Simulation summary

## Tl3TaO4 (I-43m)
r²SCAN with spin-orbit coupling results
VB-edge spin splitting Δv from r2SCAN: 4 meV
CBM split-off energy calculated with r²SCAN: 0.417 eV
spin splitting at the bottom of the conduction band with the r2SCAN meta-GGA: 0.000 meV
CBM k-linear spin-splitting strength (r2SCAN+SOC): 0.00 eV Å
relative weight of the Rashba component in the r2SCAN conduction-band-edge spin texture: 0.00 %

## PbC2NH8I2Br (P1)
r²SCAN with spin-orbit coupling results
VB-edge spin splitting Δv from r2SCAN: 77 meV
coefficient of the k-linear term in the valence-band-edge spin splitting calculated with r2SCAN: 1.01 eV Å
proportion of Rashba-type spin texture at the VB edge calculated with r²SCAN: 67 %
r²SCAN VB-edge uniaxial spin fraction: 81 %
overall single-axis fraction of the VBM spin texture (r2SCAN): 79 %

## Sn9W4Se4S19 (P3)
r²SCAN with spin-orbit coupling results
VB-edge spin splitting Δv from r2SCAN: 421 meV
spin splitting at the bottom of the conduction band with the r2SCAN meta-GGA: 0.000 meV
CBM k-linear spin-splitting strength (r2SCAN+SOC): 0.04 eV Å
relative weight of the Rashba component in the r2SCAN conduction-band-edge spin texture: 0.00 %
valley splitting energy at the top of the valence band with the r2SCAN meta-GGA: 421 meV

## Bi2Ti2O7 (P31)
r²SCAN with spin-orbit coupling results
VB-edge spin splitting Δv from r2SCAN: 14 meV
spin splitting at the bottom of the conduction band with the r2SCAN meta-GGA: 39 meV
CBM k-linear spin-splitting strength (r2SCAN+SOC): 0.30 eV Å
relative weight of the Rashba component in the r2SCAN conduction-band-edge spin texture: 64 %
r²SCAN single-axis weight of the spin polarisation at the bottom of the conduction band: 97 %

## CsHgSb (I4/mmm)
r²SCAN with spin-orbit coupling results
VB-edge spin splitting Δv from r2SCAN: 0.000 meV
coefficient of the k-linear term in the valence-band-edge spin splitting calculated with r2SCAN: 0.00 eV Å
proportion of Rashba-type spin texture at the VB edge calculated with r²SCAN: 0.00 %
spin splitting at the bottom of the conduction band with the r2SCAN meta-GGA: 0.000 meV
CBM k-linear spin-splitting strength (r2SCAN+SOC): 0.00 eV Å

## AgAl2SbTe2 (I-4m2)
r²SCAN with spin-orbit coupling results
VB-edge spin splitting Δv from r2SCAN: 0.000 meV
coefficient of the k-linear term in the valence-band-edge spin splitting calculated with r2SCAN: 0.10 eV Å
proportion of Rashba-type spin texture at the VB edge calculated with r²SCAN: 0.00 %
spin splitting at the bottom of the conduction band with the r2SCAN meta-GGA: 0.000 meV
CBM k-linear spin-splitting strength (r2SCAN+SOC): 0.07 eV Å

## ordered Cd0.5Zn0.5I2 (I41cd)
r²SCAN with spin-orbit coupling results
VB-edge spin splitting Δv from r2SCAN: 0.000 meV
coefficient of the k-linear term in the valence-band-edge spin splitting calculated with r2SCAN: 0.01 eV Å
proportion of Rashba-type spin texture at the VB edge calculated with r²SCAN: 0.00 %
spin splitting at the bottom of the conduction band with the r2SCAN meta-GGA: 0.000 meV
CBM k-linear spin-splitting strength (r2SCAN+SOC): 0.06 eV Å

## silver indium sulfide (AgInS2) (P-4m2)
r²SCAN with spin-orbit coupling results
VB-edge spin splitting Δv from r2SCAN: 0.000 meV
coefficient of the k-linear term in the valence-band-edge spin splitting calculated with r2SCAN: 0.10 eV Å
proportion of Rashba-type spin texture at the VB edge calculated with r²SCAN: 0.00 %
spin splitting at the bottom of the conduction band with the r2SCAN meta-GGA: 0.000 meV
CBM k-linear spin-splitting strength (r2SCAN+SOC): 0.17 eV Å